{"formula": "monoclinic Al2BAs3", "sg": "Cc", "xc": "HSEsol", "calculated min. direct gap [eV]": 1.90, "ρ_calc [g/cm3]": 4.20}
{"formula": "tetragonal MnCaN", "sg": "P42/mmc", "xc": "r²SCAN", "B_0 [GPa]": 89}
{"formula": "triclinic Na2N2O5", "sg": "P1", "xc": "r²SCAN", "high-frequency dielectric constant ε_∞ (r2SCAN)": 2.11}
{"formula": "rhombohedral GaZnLuO4", "sg": "R3m", "xc": "HSE06", "calculated min. direct gap [eV]": 4.09, "ρ_calc [g/cm3]": 7.38}
{"formula": "NaW2O6", "sg": "P4/mmm", "xc": "PBE", "B_0 [GPa]": 223}
{"formula": "triclinic FeAgCl5", "sg": "P-1", "xc": "r²SCAN+rVV10", "atomic volume [Å³ per atom]": 24.9}
{"formula": "monoclinic Cu2SiS3", "sg": "Cc", "xc": "r²SCAN", "reaction energy for loss of solid sulfur [eV per S atom]": 0.98, "mass fraction released as S in the first step [%]": 25.5}
{"formula": "tetragonal Ti4K2F13", "sg": "I4mm", "xc": "r²SCAN+U", "enthalpy of formation [eV atom⁻¹]": -3.50}
{"formula": "NaAgMoF6", "sg": "P-31c", "xc": "r²SCAN+U", "enthalpy of formation [eV atom⁻¹]": -2.46}
{"formula": "tetragonal SnAlCuSe4", "sg": "I-4", "xc": "HSE06", "calculated bandgap [eV]": 1.59, "experimental value": "SnAlCuSe4 (tetragonal): band gap 1.9 eV"}
{"formula": "rhombohedral Gd3O2NH2", "sg": "R3m", "xc": "PBE", "atomic volume [Å³ per atom]": 13.6}
{"formula": "tetragonal BeZn2MgTe4", "sg": "I-4", "xc": "r²SCAN with spin-orbit coupling", "r2SCAN valence-band split-off energy [eV]": 0.866, "r2SCAN spin splitting at the valence band maximum [meV]": 0.000, "Rashba spin-orbit coupling strength at the top of the valence band in r2SCAN [eV Å]": 0.01, "r²SCAN spin-splitting energy ΔE at the CBM [meV]": 0.000, "r2SCAN Rashba coefficient α_R at the CBM [eV Å]": 0.07}
{"formula": "monoclinic PtK2O3", "sg": "C2/m", "case": "spin-unpolarized", "xc": "r²SCAN+rVV10", "ρ_calc [g/cm3]": 6.40, "cohesive energy [eV atom⁻¹]": 3.92}
{"formula": "orthorhombic CrDy2SbO7", "sg": "Imma", "xc": "r²SCAN+U", "ρ_calc [g/cm3]": 7.69, "energy above the convex hull of competing phases [meV per atom]": -7}
{"formula": "LiMnTiI6", "sg": "P312", "xc": "r²SCAN+U+rVV10", "enthalpy of formation [eV atom⁻¹]": -1.01}
{"formula": "hexagonal VTlCl3", "sg": "P63/mmc", "xc": "PBE", "ρ_calc [g/cm3]": 4.65, "energy above the convex hull of competing phases [meV per atom]": -20, "cohesive energy [eV atom⁻¹]": 3.51}